DFT (r2SCAN) predicts that ZrO$_2$:Be (3.12 cat%) in the monoclinic P21/c phase with compensating V_O on 1.56% of sites (+2% biaxial strain relative to the polar phase's (111) plane, lowest-energy orientation for this phase, one Zr$_{31}$BeO$_{63}$ SQS cell) (remark: not checked against measurements) has a shortest edge of the pseudocubic cell of 4.976 Å, a middle edge of the pseudocubic cell of 5.158 Å and a longest edge of the pseudocubic cell of 5.353 Å.

transition-state theory on HSE06-D3(BJ)//r2SCAN+rVV10 gives the reaction [C4H10N]H* + Ru(EtCp)2 → [C4H10N]Ru(EtCp)* + EtCpH (Ru(EtCp)2 = bis(ethylcyclopentadienyl)ruthenium) at a full inhibitor layer of butylamine (bound by BuNH2 → C4H11N*; 1.7 per nm²) on a-Si$_3$N$_4$ with an areal density of 4.3 per nm² for NH$_2$ and 4.3 per nm² for NH (surface cell area 1.16 nm², p = 10 Pa) (remark: not checked against measurements; a spectator ligand has slipped on or left its metal; an unconfirmed saddle; its edge-sharing tetrahedra may be unusually reactive; one patch of a glass that a learned potential made; other bonds change too; the slab has a lower form; with estimated vibrations) a log10 of the net rate per site in s⁻¹, ignoring competing reactions (150 °C) of -32.6, a log10 of the net rate per site in s⁻¹, ignoring competing reactions (250 °C) of -26.7 and a log10 of the net rate per site in s⁻¹, ignoring competing reactions (350 °C) of -22.6.

hybrid DFT (HSE06) predicts that m-HfO$_2$ (102) twin boundary (remark: from thin grains and few k-points, so it can be tenths of an eV off) has a calculated band gap of 5.79 eV, a highest occupied level relative to the bulk valence band maximum of -0.03 eV and a lowest empty level relative to the bulk conduction band minimum of 0.09 eV.

ωB97M-V without VV10//ωB97X-D3(BJ) gives gaseous HfClBr2 (name: dibromochlorohafnium) (remark: not checked against measurements) a mean static electronic polarizability of 14.8 Å³.

optB88-vdW//r2SCAN+rVV10 predicts that the reaction Hf(MeCp)2Me(OMe) → Hf(MeCp)2(OMe)* + Me* (Hf(MeCp)2Me(OMe) = methoxo(methyl)bis(methylcyclopentadienyl)hafnium) at a full inhibitor layer of ethanol (bound by EtOH → C2H5O* + ½ H2; 6.7 per nm²), less one molecule per cell, on bare W(110) surface (1.48 nm² surface unit cell) (remark: not checked against measurements; an unconfirmed saddle; the reference layer relaxed to a lower form) has a transition-state energy (relative to the separated reactants) of 1.41 eV, an activation barrier (from the adsorbed state) of 2.26 eV and a shift of the transition-state energy by the inhibitor (inhibited less uninhibited surface, each at its best site) of 3.83 eV.

HSE06 on r2SCAN geometries gives the inclusion of four hexagonally stacked layers on (111) in InP [F-43m] (both faces together, repeated every 55 Å) (remark: not checked against measurements) a calculated band gap without the fault of 1.350 eV.

LAK on r2SCAN geometries predicts that an In atom (bonded to 6 O; 3.49 Å from the defect) at an O vacancy holding two H (charge +2; as one H on metal and a hydroxyl; the missing O was bonded to 3 Zn; nearest metals Zn at 1.8 Å, Zn at 2.2 Å, Zn at 2.5 Å, Zn at 3.2 Å and In at 3.7 Å) in a-InGaZnO$_4$ obtained at a quenching rate of 270 K ps⁻¹ (remark: such values missed their lab check, which had only other elements; a learned potential made the glass) has a quadrupole coupling C_Q of ¹¹⁵In of 154 MHz.

RPBE + defect scattering theory predicts that cobalt substituting for silicon in PtSi (platinum silicide) [Pnma, no. 62] (remark: not checked against measurements; the crystal distorts easily, so it may depend on the cell; the functionals differ widely) has a residual resistivity in the dilute limit (averaged over directions) of 22.7 μΩ cm per at.%.

r2SCAN+rVV10 on rescaled rev-vdW-DF2 geometries predicts that Zn in place of one Mo atom 4.6 Å below the Mo(100) surface (remark: the same calculation in rev-vdW-DF2 missed its lab check on pure metals) has a substitution energy (Zn taken from solid Zn, Mo returned to solid Mo) of 0.88 eV.

scalar-relativistic Hartree-Fock predicts that the isolated neutral Ga–Ru diatomic system (collision treated classically, repulsive wall only, lowest state found, as a function of relative translational energy) (remark: not checked against measurements) has a momentum-transfer cross section (at 100 eV) of 4.32 Å², a momentum-transfer cross section (at 300 eV) of 2.68 Å², a momentum-transfer cross section (at 1000 eV) of 1.45 Å² and a momentum-transfer cross section (at 3000 eV) of 0.791 Å².

DFT-PBEsol predicts that ZrO$_2$ with the monoclinic P21/c structure and dual cation substitution by Al (12.5%) and Nb (12.5%) (unstressed, disorder represented by a single Zr$_{24}$Al$_4$Nb$_4$O$_{64}$ quasirandom cell) (remark: not checked against measurements) has an energy relative to the polar Pca21 phase of -56.0 meV per formula unit.

r2SCAN+rVV10 predicts that the band of the Si-H stretch of SiH3 bonded to Si (2 modes per cell) at the reacting site after the step Si2H6(g) → Si2H5* + H* (at two bonded surface atoms (bare Ge and bare Ge)) on otherwise H-terminated Si(110) (1.3 nm² supercell) (remark: the product may have lower forms) has a harmonic wavenumber of the band's lowest mode of 2194 cm-1, a harmonic wavenumber of the band's highest mode of 2215 cm-1, a harmonic wavenumber (as seen by a field normal to the surface) of 2197 cm-1 and a harmonic wavenumber (as seen by a field parallel to the surface) of 2213 cm-1.